Computed values

slab model of the antipolar orthorhombic Pbca Hf0.5Zr0.5O2 (001) surface (free-standing, 6 cation layers), indexed on a 10.0 × 5.2 × 5.1 Å cell, Hf and Zr in alternate planes, bare, doped with 1 Si for Hf per 53 Å² cell, dopants in the outermost cation layer | PBEsol on r²SCAN+rVV10 geometries (remark: not checked against measurements) | solution energy (taking up α-cristobalite and giving off monoclinic HfO2): -0.406 eV per Si | change on doping in the vacuum-level step (face near the dopants minus far face): 0.16 eV